Q: What does DFT-r2SCAN give for CuGaSeS (Cc)?
A: The ⟨q_Bader⟩(Cu) is 0.48 e, the ⟨q_Bader⟩(Ga) is 1.18 e, the ⟨q_Bader⟩(Se) is -0.75 e and the ⟨q_Bader⟩(S) is -0.91 e.

Task: estimate the r2SCAN+U+rVV10 result for VCl4 (P-1).
Answer: ⟨q_Bader⟩(V) 1.87 e and ⟨q_Bader⟩(Cl) -0.47 e

Q: What does r2SCAN+rVV10 give for K4La6OsI14 (P4/mnc)?
A: The ⟨q_Bader⟩(K) is 0.85 e, the ⟨q_Bader⟩(La) is 1.58 e, the ⟨q_Bader⟩(Os) is -2.60 e and the ⟨q_Bader⟩(I) is -0.73 e.

Q: What does DFT-r2SCAN give for MgFe3Ru3P4 (P-6m2)?
A: The ⟨q_Bader⟩(Mg) is 1.67 e, the ⟨q_Bader⟩(Fe) is 0.37 e, the ⟨q_Bader⟩(Ru) is 0.04 e and the ⟨q_Bader⟩(P) is -0.72 e.